First-principles data

the (001) ZrHf2C3 surface [Immm] (19.5 Å film) was studied in DFT-r2SCAN (remark: doubtful: it includes the strain energy of another functional's geometry), where its surface energy equals 3.9 J/m2.

the (110) Al3CoTi2 surface [P4mm] (6.1 Å film) was studied in DFT-PBEsol, where its surface energy equals 1.8 J/m2.

Within DFT-PBE, the (100) W3GeSi5 surface [Fmm2] (4.6 Å film) (remark: doubtful: it includes the strain energy of another functional's geometry) is found to have a surface energy of 2.1 J/m2.

Within DFT-PBEsol, the (111) Bi3Sr surface [Pm-3m] (14.4 Å film) is found to have a surface energy of 0.5 J/m2.

the (10-11) corundum-type indium oxide surface [R-3c] (9.1 Å film) was studied in DFT-PBEsol, where its surface energy equals 1.5 J/m2.

Within DFT-PBEsol, the (0001) surface of hcp Cd [P63/mmc] (7.9 Å film) is found to have a surface energy of 0.4 J/m2. In experiments on Cd (phase not stated), the mean surface energy is 0.675 J/m² (563 to 573 K).

Within PET-OMAD-S (machine-learned potential), the (11-20) delafossite RhCuO2 surface (7.7 Å film) is found to have a surface energy of 1.4 J/m2.

the (100) NiCo2Si6 surface [I4/mmm] (5.6 Å film) was studied in PET-OMAD-S (machine-learned potential) (remark: doubtful: the cells may differ in a second way, such as a distortion that only some of them made, so their differences needn't come from the stated change), where its surface energy equals 1.8 J/m2.